compound & symmetry & system & theory & remark & result \\
\hline
clean tungsten (110) surface & - & ordered monolayer of the amine C18H39N (R-NH2 → RNH2*, R = octadecyl) & r2SCAN+rVV10 on rev-vdW-DF2 geometries & this kind of calculation missed its lab check & surface density that minimises the energy per adsorbed molecule (3.54, 4.04 and 4.72 compared) 3.54 molecules/nm² \\
diamond cubic Si & Fd-3m & interstitial Be, charge +2, Td symmetry & PBEsol at r2SCAN's lattice & - & average distance between the defect Be and its 4 neighbouring Si atoms in a supercell of 64 lattice sites sampled at a single k-point 2.410 Å \\
densified amorphous SiO$_2$ network & - & reaction Si-O + HF → Si-F + H-O of one molecule with one Si-O bond, for one representative 1.63 Å Si–O bond, attacked Si coordinated by 4 O, leaving O by 2 Si, Si–O–Si angle 131° & r2SCAN on r2SCAN+rVV10 geometries & barely checked against measurements; the glass is a bond-switching model; probably about 0.2 eV too low, to judge by coupled cluster on molecules; the highest of 2 saddles & transition-state energy relative to the gas-phase molecule and pristine glass 1.19 eV; barrier to reaction from the molecule's energetically most favourable state beside the bond 1.43 eV \\
reaction of adsorbed cyclo[C(C)CHCHCHCH] with adsorbed O to adsorbed cyclo[C(C)CCHCHCH] and OH on Rh(111) & - & - & optB88-vdW//rev-vdW-DF2 & not checked against measurements & ΔE$_{rxn}$ (species adsorbed separately) 0.84 eV \\
gas-phase ion-pair formation e⁻ + BeMe2 → BeMe⁺ + CH3⁻ + e⁻ & - & - & r2SCAN-D4//ωB97X-D3(BJ) & not checked against measurements & thermochemical threshold E$_{th}$(0 K) 11.74 eV \\
bare Cu(111) & - & hexamethyldisilazane adsorbed, 0.88 nm² cell & r2SCAN+rVV10 & crowded by its periodic images & adsorption-induced dipole moment per cell, positive if its positive end points away from the surface 0.25 e Å; work function change upon adsorption -0.49 eV; zero-point energy correction to the adsorption energy -0.06 eV; harmonic entropy change of adsorption, ΔS$_{ads}$(250 °C, 1 bar) -157 J/(mol K) \\
amorphous 1:1:4 indium-gallium-zinc oxide & - & O atom (bonded to 1 In, 1 Ga and 2 Zn; 3.69 Å from the defect) at interstitial H (charge -1; as a hydroxyl; nearest metals Zn at 2.3 Å, In at 2.6 Å, Ga at 2.7 Å, In at 2.8 Å and Ga at 2.8 Å) & r²SCAN & not checked against measurements; a learned potential made the glass; it may ionize in a larger cell; metals trap two of the electrons, and in HSE06 such forms are almost never as stable as charge +1; without the cell's charged background, about 0.2 eV higher per unit of positive charge; with the core hole its sign may differ & initial-state O 1s core-level binding energy shift relative to the O average in the defect-free film -0.07 eV; O 1s binding energy shift without final-state effects, relative to the same atom in the absence of the defect -0.17 eV \\
gaseous InMe(SH) & - & name: methyl(sulfanyl)indium & ωB97X-D3(BJ) & - & zero-point energy 1.204 eV; minimum harmonic frequency ω$_{min}$ 57 cm^-1; highest ν$_{harm}$ 3187 cm^-1 \\
gas-phase dissociative electron attachment e⁻ + MeNO2 → CH2NO2⁻ + H & - & parent molecule: nitromethane & B2GP-PLYP-D3(BJ)//ωB97X-D3(BJ) & not checked against measurements & thermochemical threshold E$_{th}$(0 K) 1.80 eV \\
a-InGaZnO$_4$ (cooling rate 3 K/ps) & - & Ga atom (bonded to 4 O; to 5 O without the defect; 1.98 Å from the defect) at an O vacancy (charge +2; the missing O was bonded to 1 Ga and 2 Zn; nearest metals Ga at 2.0 Å, Zn at 2.1 Å, Zn at 2.7 Å, Ga at 3.1 Å and Ga at 3.1 Å) & HSE06 on r2SCAN geometries & such values missed their lab check; a learned potential made the glass; the structure isn't a minimum in HSE06; includes a lasting rearrangement of the glass & nuclear quadrupole coupling constant C_Q of ⁷¹Ga 30.1 MHz \\
AgBi$_6$S$_9$ & C2/m & structure optimized with r2SCAN, axes chosen so that c > a > b & LAK + Boltzmann transport with a constant relaxation time & the same calculation in r2SCAN missed its lab check on Hall coefficients for a constant mean free path; without dispersion, so weakly bound layers or chains may lie too far apart; a component's sign depends on the scattering that is assumed; so anisotropic that a polycrystal's value can lie far from the mean; numerically unsure, as it hardly conducts in one direction & orientationally averaged weak-field ordinary Hall coefficient at 295 K -30.9 ×10⁻¹⁰ m³/C \\
amorphous 4:1:1 indium-gallium-zinc oxide & - & In atom (bonded to 5 O; 3.49 Å from the defect) at an O vacancy holding one H (charge +1; as H on metal; the missing O was bonded to 2 In, 1 Ga and 1 Zn; nearest metals In at 2.1 Å, Ga at 2.1 Å, In at 2.2 Å, Zn at 2.4 Å and Zn at 3.4 Å) & r²SCAN & not checked against measurements; a learned potential made the glass; without the cell's charged background, about 0.2 eV higher per unit of positive charge; with the core hole its sign may differ & initial-state In 1s core-level binding energy shift relative to the In average in the defect-free film 0.13 eV; In 1s binding energy shift without final-state effects, relative to the same atom in the absence of the defect 0.09 eV \\
dissociative attachment of a free electron to MoF$_3$Cl$_3$ (gas phase, products MoF$_3$Cl$_2$⁻ and Cl) & - & - & r2SCAN-D4//ωB97X-D3(BJ) & not checked against measurements & thermochemical threshold E$_{th}$(0 K) -1.22 eV \\
bare Mo(110) & - & reaction Hf(NMe2)4 → Hf(NMe2)3* + NMe2* (Hf(NMe2)4 = tetrakis(dimethylamido)hafnium) at a full inhibitor layer of butylphosphonic acid (bound by BuPO3H2 → PC4H10O3* + ½ H2; 5.9 per nm²), less one molecule per cell,, 1.54 nm² cell & r2SCAN+rVV10 & not checked against measurements; a structure isn't fully relaxed; a surface atom is drawn up, over an unknown barrier; from a constrained structure, not a true saddle; the inhibitors move aside, over an unknown barrier; the reference layer relaxed to a lower form & transition-state energy relative to the separated reactants 8.63 eV; energy barrier with respect to the adsorbed state 9.26 eV; increase in TS energy caused by the inhibitor, relative to the uninhibited surface, each at its best site 11.83 eV \\
anatase TiO2 & I41/amd & interstitial H next to interstitial H, charge +2, C2h symmetry, atom: the other of the defect's two H, with 1 O as neighbours & r²SCAN & - & largest wavenumber from the one-atom partial Hessian (rest of the lattice frozen) 3470 cm^-1; second-highest vibrational wavenumber from the single-atom partial Hessian (all other atoms frozen) 907 cm^-1; ν̃_E (softest axis, all other atoms fixed) 745 cm^-1 \\
monoclinic hafnium oxide & - & Re dopant on a Hf site, net magnetization 3 μB (q = -2), 2 μB (q = -3), metastable geometry for q = -3 & HSE06 + one-dimensional multiphonon theory & one charge is never the lowest (negative U); the spin is unsure; depends on where the coupling is taken; such values missed their lab check badly, and real capture can be far faster & σ$_n$(T = 300 K) for direct multiphonon capture of an electron at a defect of charge -2 1.3e-21 cm²; σ$_n$(T = 150 K) for direct multiphonon capture of an electron at a defect of charge -2 6.3e-24 cm²; σ$_n$(T = 450 K) for direct multiphonon capture of an electron at a defect of charge -2 1.4e-20 cm²; nonradiative electron capture coefficient at 300 K, direct multiphonon emission, for a center initially in charge state -2 1.2e-14 cm³/s; activation energy of the electron capture cross-section near 300 K, charge state -2 0.17 eV \\
amorphous Si3N4 with 4.3 NH2 and 4.3 NH per nm² & - & reaction N-H* + Hf(NMe2)4 → N-Hf(NMe2)3* + HNMe2 (Hf(NMe2)4 = tetrakis(dimethylamido)hafnium) at a full inhibitor layer of HCOOH (bound by HCOOH + NH2* → CHO2* + NH3; 4.3 per nm²), less one molecule per cell,, 1.16 nm² cell & HSE06-D3(BJ)//r2SCAN+rVV10 & not checked against measurements; its edge-sharing tetrahedra may be unusually reactive; one patch of a glass that a learned potential made; the slab has a lower form & reaction energy from the separated reactants to the adsorbed products -1.08 eV \\
polar orthorhombic (Pca21) ZrO2 with Sc on 3.12% of the cation sites and Nb on 3.12% of the cation sites & - & stress-free, one quasi-random Zr30ScNbO64 cell & LDA & not checked against measurements & B$_{VRH}$ 223 GPa; shear modulus (Voigt–Reuss–Hill average) 109 GPa \\
an isolated pair of neutral Ni and I atoms & - & lowest electronic state found, spin-unrestricted & scalar-relativistic ωB97M-V & unlike r2SCAN's & N↑ − N↓ at 0.35 Å separation 3 \\
5-atom platinum nucleus on the clean α-Al$_2$O$_3$(0001) surface & - & lowest-energy structure lying parallel to the surface & r2SCAN+rVV10 & the flat form isn't level & smallest Pt-Pt separation within the cluster 2.46 Å; shortest adsorbate–O(surface) distance 2.11 Å; net Bader charge of the cluster -0.68 e; net spin magnetisation of the cluster by Hirshfeld partitioning 0.0 μB; cluster/support interaction energy with the isolated cluster kept at its adsorbed geometry (positive for attraction) 6.68 eV \\
C at an interstitial site near the interface between (11-20)-oriented 4H-SiC and its SiO$_2$ overlayer & - & 2.2 Å from interface 1 in the amorphous SiO$_2$ layer, with 1 O and 1 Si nearest neighbors at charge +2 versus 1 O and 2 Si at charge -2 & HSE & one site in one model; includes a wider rearrangement of the stack; this method missed its lab check & effective U for charge state 0 3.22 eV \\
O vacancy with added F near the interface of amorphous HfO2 on monolayer WSe2 & - & 2.0 Å deep in a-HfO$_2$, measured from interface 1 & HSE06+D3(BJ) & one site in one model; the defect moves or rebonds away from this site; includes a wider rearrangement of the stack; a lower structure may be missing; not checked against measurements & binding energy (positive if bound) relative to interstitial F 5.5 Å into the amorphous HfO2 (Fermi level at the VBM of monolayer WSe2) 2.76 eV; binding energy (positive if bound) relative to interstitial F 5.5 Å into the amorphous HfO2 (Fermi level at mid-gap of monolayer WSe2) 2.76 eV; binding energy (positive if bound) relative to interstitial F 5.5 Å into the amorphous HfO2 (Fermi level at the CBM of monolayer WSe2) 2.76 eV \\
HF-mediated Si–N bond cleavage in the Si(NH$_2$)$_2$F-NH$_2$ cluster model of SiN_x in water & - & 1 M etchant, 3 more waters treated explicitly, associative channel & B3LYP-D4/C-PCM & this method missed its lab check; ωB97M-V's Si-N barriers are far below those from measured etch rates & ΔG at 25 °C from the lower to the upper of the two points defining the ωB97M-V barrier 23.1 kJ/mol \\
unimolecular gas-phase decomposition of RuH(PF$_3$) to RuH + PF$_3$ & - & - & B2GP-PLYP-D3(BJ)//ωB97X-D3(BJ) & not checked against measurements & bond cleavage energy at 0 K 2.24 eV \\